Co(acac)2 adsorbed on Co/Si-terminated CoSi(100), acac: acetylacetonate | rev-vdW-DF2 | shortest bond from adsorbate Co to surface Si: 2.32 Å | shortest bond from adsorbate Co to surface Co: 2.70 Å | shortest bond from adsorbate O to surface Co: 2.09 Å | shortest bond from adsorbate C to surface Co: 2.17 Å | longest C-C bond length within the adsorbate: 1.50 Å | longest Co-O bond length within the adsorbate: 1.89 Å
Co(CO)₄* on Si-terminated CoSi₂(111) precovered by CO* at 3.6 nm⁻², cell cross-section 1.12 nm^2 | rev-vdW-DF2 | shortest bond from adsorbate Co to surface Si: 2.46 Å | shortest bond from adsorbate Co to surface Co: 2.73 Å | shortest bond from adsorbate C to surface Co: 1.82 Å | shortest bond from adsorbate C to surface Si: 2.14 Å | shortest bond from adsorbate O to surface Si: 1.85 Å | longest Co-C bond length within the adsorbate: 1.85 Å